First-principles data

Compound	Space group	Functional	Remark	Result
SrGa2Si2O8	C2/c	r²SCAN with HSE06 band edges	only lower bounds	p-type Fermi-level pinning energy relative to the valence band maximum 2.72 eV
lithium niobium oxide Li7NbO6	R3	r²SCAN with HSE06 band edges	The perfect crystal gains by a distortion that a defect or a carrier set off in another calculation, so it is probably unstable at 0 K, and these numbers are for the undistorted form	p-type Fermi-level pinning energy relative to the valence band maximum 2.22 eV; n-type doping limit below the CBM 0.89 eV
calcium indium sulfide (CaIn2S4)	Cccm	r²SCAN with HSE06 band edges	-	p-type Fermi-level pinning energy relative to the valence band maximum 0.70 eV; n-type doping limit below the CBM 0.52 eV
Zr3SiO8	I-42m	r²SCAN with HSE06 band edges	only lower bounds	p-type Fermi-level pinning energy relative to the valence band maximum 1.58 eV; n-type doping limit below the CBM 0.40 eV
Mg2In2Se5	P-3m1	r²SCAN+rVV10 with HSE06 band edges	-	p-type Fermi-level pinning energy relative to the valence band maximum 0.89 eV; n-type doping limit below the CBM -0.02 eV
monoclinic yttrium niobate	-	r²SCAN with HSE06 band edges	only lower bounds	p-type Fermi-level pinning energy relative to the valence band maximum 1.26 eV; n-type doping limit below the CBM 0.42 eV
delafossite CuRhO2	R-3m	r²SCAN with HSE06 band edges	-	p-type Fermi-level pinning energy relative to the valence band maximum -0.74 eV; n-type doping limit below the CBM 0.46 eV
rock-salt scandium nitride	-	r²SCAN with HSE06 band edges	-	p-type Fermi-level pinning energy relative to the valence band maximum -0.39 eV; n-type doping limit below the CBM -2.50 eV
Ga27As26N	P1	r²SCAN with HSE06 band edges	-	p-type Fermi-level pinning energy relative to the valence band maximum -0.75 eV; n-type doping limit below the CBM 0.00 eV
barium strontium oxide Ba3Sr4O7	Immm	r²SCAN with HSE06 band edges	only lower bounds	p-type Fermi-level pinning energy relative to the valence band maximum 0.25 eV; n-type doping limit below the CBM -0.01 eV
Ag2BeSiS4	I-4	r²SCAN with HSE06 band edges	-	p-type Fermi-level pinning energy relative to the valence band maximum 0.20 eV; n-type doping limit below the CBM 1.69 eV
Zn4Se3S	P-43m	r²SCAN with HSE06 band edges	-	p-type Fermi-level pinning energy relative to the valence band maximum -0.43 eV; n-type doping limit below the CBM -0.10 eV
scandium(III) sulfide (Sc2S3)	P-1	r²SCAN with HSE06 band edges	-	p-type Fermi-level pinning energy relative to the valence band maximum 0.69 eV; n-type doping limit below the CBM -0.19 eV
ilmenite-type ZnGeO3	R-3	r²SCAN with HSE06 band edges	-	p-type Fermi-level pinning energy relative to the valence band maximum 1.80 eV
alpha-Bi2O2(SeO3)	-	r²SCAN+rVV10 with HSE06 band edges	-	p-type Fermi-level pinning energy relative to the valence band maximum 1.30 eV
Cu2HgSiTe3S	Cm	r²SCAN+rVV10 with HSE06 band edges	-	p-type Fermi-level pinning energy relative to the valence band maximum -0.23 eV; n-type doping limit below the CBM 0.38 eV
BaZn2(AsO4)2	P2_1/c	r²SCAN with HSE06 band edges	only lower bounds	p-type Fermi-level pinning energy relative to the valence band maximum 1.49 eV; n-type doping limit below the CBM 0.58 eV
potassium beryllium phosphide K4BeP2	R-3m	r²SCAN+rVV10 with HSE06 band edges	-	p-type Fermi-level pinning energy relative to the valence band maximum 0.91 eV; n-type doping limit below the CBM -0.65 eV
strontium calcium selenide SrCaSe2	P4/nmm	r²SCAN+rVV10 with HSE06 band edges	-	p-type Fermi-level pinning energy relative to the valence band maximum -0.52 eV; n-type doping limit below the CBM -1.32 eV
ZnGa3ON3	P1	r²SCAN with HSE06 band edges	-	p-type Fermi-level pinning energy relative to the valence band maximum 2.16 eV; n-type doping limit below the CBM 0.10 eV
Cu2CdSiSe3S	Cm	r²SCAN with HSE06 band edges	-	p-type Fermi-level pinning energy relative to the valence band maximum 0.12 eV; n-type doping limit below the CBM 0.74 eV
FeAsS	P21/c	r²SCAN with HSE06 band edges	-	p-type Fermi-level pinning energy relative to the valence band maximum 0.19 eV; n-type doping limit below the CBM 0.18 eV
SnSiSe3	P2_1/c	r²SCAN+rVV10 with HSE06 band edges	-	p-type Fermi-level pinning energy relative to the valence band maximum 0.26 eV; n-type doping limit below the CBM 0.80 eV
double perovskite La2MgPtO6	-	r²SCAN with HSE06 band edges	only lower bounds	p-type Fermi-level pinning energy relative to the valence band maximum 0.23 eV; n-type doping limit below the CBM 1.84 eV
Ba2Si5N8	Pmn2_1	r²SCAN with HSE06 band edges	only lower bounds	p-type Fermi-level pinning energy relative to the valence band maximum 0.06 eV; n-type doping limit below the CBM 0.70 eV
MgAgAs-type TiPtGe	-	r²SCAN with HSE06 band edges	-	p-type Fermi-level pinning energy relative to the valence band maximum -0.29 eV; n-type doping limit below the CBM 0.02 eV
gamma-germanium nitride	-	r²SCAN with HSE06 band edges	-	p-type Fermi-level pinning energy relative to the valence band maximum 0.52 eV; n-type doping limit below the CBM -0.30 eV
cadmium zinc selenide CdZn3Se4	Amm2	r²SCAN+rVV10 with HSE06 band edges	-	p-type Fermi-level pinning energy relative to the valence band maximum -0.39 eV; n-type doping limit below the CBM -0.23 eV
RuAsSe	P2_1	r²SCAN with HSE06 band edges	-	p-type Fermi-level pinning energy relative to the valence band maximum 0.58 eV; n-type doping limit below the CBM 0.55 eV
aluminum titanium oxide Al4TiO8	C2/m	r²SCAN with HSE06 band edges	only lower bounds	p-type Fermi-level pinning energy relative to the valence band maximum 2.03 eV; n-type doping limit below the CBM 0.05 eV
α-tin monosulfide	-	r²SCAN+rVV10 with HSE06 band edges	-	p-type Fermi-level pinning energy relative to the valence band maximum -0.39 eV; n-type doping limit below the CBM -0.01 eV
Zn2Sn2As3P	C2	r²SCAN+rVV10 with HSE06 band edges	-	p-type Fermi-level pinning energy relative to the valence band maximum -0.16 eV; n-type doping limit below the CBM -0.11 eV